First-principles data

Q: What does hybrid DFT (HSE06) give for a sheet of Te2As2Se?
A: The ionization potential is 5.19 eV.

Task: estimate the hybrid DFT (HSE06) result for a (100) slab of Cd3Hg2Te5 [Imm2, No. 44] (6.9 Å film).
Answer: calculated band gap 1.86 eV

Q: What does hybrid DFT (HSE06) give for Hf5NbPd4Al6 [Amm2]?
A: The formation energy is -0.57 eV per atom.

Task: estimate the DFT (PBEsol) result for the (010) surface of GaNbO4 [Pnc2] (9.3 Å film).
Answer: ionization potential 8.70 eV

Task: estimate the DFT (PBEsol) result for MgZn2Te3 [Cc].
Answer: calculated smallest direct gap 1.545 eV

Q: What does vdW-DF give for CaCoSb2 [P4/nmm, No. 129]?
A: The calculated band gap is 0.00 eV.

Q: What does DFT (PBEsol) give for a (110) slab of BaPdZnSb2 [P4/nmm, No. 129] (9.5 Å film)?
A: The density of states within about 0.2 eV of the Fermi level is 0.428 states/eV per atom.

Q: What does DFT (r2SCAN) give for CePtBi [F-43m]?
A: The volume is 27.0 Å³ per atom.

Q: What does rVV10 give for tantalum incorporated on the tungsten sublattice in Ti2WMoTe8 [P-6m2, No. 187] (1 in 4)?
A: The lattice constant a is 3.706 Å, the lattice constant c is 27.80 Å, the mean distance from the doped site to its 6 nearest neighbours is 2.820 Å and the change in volume per atom is 0.314 %.

Q: What does DFT (PBEsol) give for Rb2RuCl4Br2 [I4/mmm, No. 139]?
A: The transverse speed of sound in a polycrystal is 1.350 km/s and the elastic Debye temperature is 148.0 K.

Q: What does DFT (r2SCAN) give for PdAu2Sn3 [R-3c, No. 167]?
A: The density of states within about 0.4 eV of the Fermi level is 0.349 states/eV per atom.

Task: estimate the hybrid DFT (HSE06) result for a neutral magnesium antisite on the aluminum site in CaMgAl4 [F-43m, No. 216] (48-atom cell).
Answer: density of states within about 0.4 eV of the Fermi level 0.429 states/eV per atom

Q: What does DFT (PBEsol) give for tin incorporated on the niobium sublattice (site 2 of 5) in TiNb5Al2C4 [P3m1, No. 156] (1 in 20)?
A: The density of states within about 0.4 eV of the Fermi level is 0.345 states/eV per atom.

Task: estimate the DD-RSH-CAM result for YMn3Ga4O12 [Im-3, No. 204] (remark: not the ground state).
Answer: calculated band gap 5.87 eV

Task: estimate the DFT (PBEsol) result for Zn3Al5 [R-3m].
Answer: formation energy 0.03 eV per atom

Task: estimate the HSE12s result for a (110) slab of half-Heusler ZrIrAs [F-43m, No. 216] (12.9 Å film).
Answer: calculated band gap 0.30 eV